{"formula": "Ge2SSe", "sg": "P21/m", "case": "sheet, 1 layer", "xc": "rev-vdW-DF2", "cleavage energy [J/m^2]": 0.50}
{"formula": "monoclinic SnPtS3Se", "sg": "Pm", "case": "ultrathin sheet, 1 ML", "xc": "PBE+D3(BJ)", "cleavage energy [J/m^2]": 0.43}
{"formula": "monoclinic SnPtS2Se2", "sg": "P2/m", "case": "ultrathin sheet, 1 ML", "xc": "r2SCAN+rVV10", "cleavage energy [J/m^2]": 0.29}
{"formula": "orthorhombic Sb2Se3", "sg": "Pnma", "case": "ultrathin sheet, layer count 3", "xc": "PET-MAD-S 1.6+D3(BJ) (machine-learned potential)", "cleavage energy [J/m^2]": 0.43}